First-principles data

Crystal; Symmetry; System; Theory; Remark; E_surf [J m-2]; measured
lanthanum yttriate (LaYO3); P21/m; (010) surface, 5.6 Å thin film; DFT-LDA; -; 1.5; -
LaNi2P2 (100); I4/mmm; 5.9 Å thin film; r2SCAN+rVV10; doubtful: it includes the strain energy of another functional's geometry; 1.6; -
Sc3In2GaN6 (100); C2/m; 4.8 Å thin film; SevenNet-l3i5 (machine-learned potential); -; 1.7; -
tetragonal WSi2; I4/mmm; (110) surface, 6.8 Å film; optB88-vdW; doubtful: it includes the strain energy of another functional's geometry; 2.3; -
Ag; R-3m; (11-20) surface, 5.7 Å film; MACE-MPA-0 (machine-learned potential); -; 0.8; Ag (Fm-3m): mean surface energy 1.1 J/m² (solid-vapour, at the melting point)
zinc-blende MgSe; F-43m; (110) surface, 4.2 Å film; DFT (r2SCAN); -; 0.5; -
AuScO2; P63/mmc; (10-10) surface, 13.9 Å film; DFT (PBEsol); -; 0.8; -
W3Re (0001); R-3m; 4.5 Å thin film; EAM (force field); -; 3.1; -
AgSe (110); F-43m; 14.8 Å thin film; PW91; doubtful: it includes the strain energy of another functional's geometry; 0.3; -
AuAgAl (11-20); R3m; 4.4 Å thin film; MACE-MPA-0 (machine-learned potential); -; 0.9; -
Ti2Co2NiSi4; P3m1; (11-20) surface, 7.5 Å film; DFT (PBE); doubtful: it includes the strain energy of another functional's geometry; 1.7; -
B27-titanium monoboride (010); -; 9.1 Å thin film; DFT (PBEsol); -; 3.5; -
rutile hafnium dioxide (100); -; 7.3 Å thin film; PET-MAD-S 1.6 (machine-learned potential); -; 1.6; -
GaP; R-3m; (0001) surface, 12.9 Å film; DFT (PBE); -; 1.4; GaP (F-43m): surface energy 1.5 J/m² (single crystal, (110) face, indentation bend fracture)
VCoSi (010); Pnma; 3.5 Å thin film; PET-OMat-S (machine-learned potential); -; 2.5; -
VW2N3 (010); Amm2; 7.1 Å thin film; DFT (PBE); -; 2.1; -
InGaAlAs3 (010); Imm2; 8.3 Å thin film; RPBE; doubtful: it includes the strain energy of another functional's geometry; 0.4; -
CsHClF (010); Ima2; 6.9 Å thin film; DFT (PBEsol); -; 0.1; -
TiAlAs (010); Fdd2; 6.7 Å thin film; PET-OMat-S (machine-learned potential); -; 1.4; -
CsNC (010); Amm2; 11.5 Å thin film; DFT (PBEsol); -; 0.1; -
NiAs-type SnCu (10-10); -; 10.7 Å thin film; PET-OMAD-S (machine-learned potential); -; 0.9; -
CrGeTe2 (001); Pnnm; 8.2 Å thin film; PET-OMat-S (machine-learned potential); -; 0.3; -
B20 cobalt monosilicide (001); P213; 6.6 Å thin film; DFT-LDA; -; 2.4; -
HfTa2O6 (10-10); P-3m1; 6.3 Å thin film; RPBE; doubtful: it includes the strain energy of another functional's geometry; 0.4; -
InAlPAs; R3m; (11-20) surface, 10.2 Å film; DFT (r2SCAN); doubtful: it includes the strain energy of another functional's geometry; 0.7; -
GeSiN2O (010); Cc; 11.3 Å thin film; DFT-LDA; doubtful: it includes the strain energy of another functional's geometry; 2.1; -
tantalum(V) oxide (Ta2O5); Pmmn; (010) surface, 13.0 Å thin film; DFT (PBE); doubtful: it includes the strain energy of another functional's geometry; 0.6; -
strontium disilicide (SrSi2); P4332; (001) surface, 6.5 Å thin film; DFT (PBEsol); -; 0.9; -
α-gallium(III) nitride (10-10); -; 5.5 Å thin film; PBEsol+D3; -; 2.0; -
Ti2CO (11-20); R-3m; 6.0 Å thin film; DFT (PBEsol); -; 2.9; -
cadmium orthostannate (Cd2SnO4); Pbam; (010) surface, 14.9 Å thin film; DFT (r2SCAN); doubtful: it includes the strain energy of another functional's geometry; 1.1; -
RhCo; P-6m2; (11-20) surface, 5.3 Å film; MACE-MPA-0 (machine-learned potential); -; 2.3; -